Fe6GaGe [#225]
functional: GGA-PBEsol
calculated band gap: 0.00 eV